First-principles data

Within HISS, a Cu substitutional on Hf in m-HfO2 (net spin 2 μB at charge -1 and 1 μB at charge -2, in a metastable form at charge -2) (remark: the spin is unsure; the host also self-traps holes; such values missed their lab check) is found to have a vertical emission energy if radiative (hole capture at charge -2) of 0.92 eV and a vertical photoionization energy (hole release from charge -1) of 3.02 eV.